Simulation summary

formula, space group, functional, result
TbErW₂N₆, #15, r2SCAN shifted to the HSE06 gap, refractive index at 589 nm (at 29° from a) 2.65; refractive index at 589 nm (along b) 2.70; refractive index at 589 nm (at 50° from c) 2.77
La3CoNi, C2/m, r²SCAN, volume 25.6 Å³/atom
Ti₅MnIr₆, #71, r²SCAN, energy of formation -0.89 eV/atom
Hf₂Ni₇, #12, r²SCAN, elastic constant (C44) 87.0 GPa; elastic constant (C55) 65.8 GPa; elastic constant (C66) 87.1 GPa; elastic constant (C15) -18.8 GPa; elastic constant (C25) 29.5 GPa; elastic constant (C35) -4.4 GPa
Ba₅BiSbO₂, #123, r2SCAN+rVV10, mean electron mass 0.27 m_e
Sr₂ScPd₄Ge₃, #115, r²SCAN, absorption of a small sphere in water (400 to 700 nm) 24 μm²/μm³; absorption of a small sphere in water (700 to 1350 nm) 8.2 μm²/μm³
K₂MgCl₄, #139, r2SCAN+rVV10, bulk modulus 27 GPa
Mg₈CuAu₂, #71, r²SCAN, reflectance (450 nm) 75 %; reflectance (550 nm) 73 %; reflectance (633 nm) 68 %; reflectance (650 nm) 66 %